Li2ZnF4 in Cmmm, (201) surface | DFT (r2SCAN) (remark: perhaps lowered by a distortion) | surface formation energy 0.33 J m⁻²
Ti8N7 in P4_332 | DFT (r2SCAN) | ΔEf -1.87 eV atom⁻¹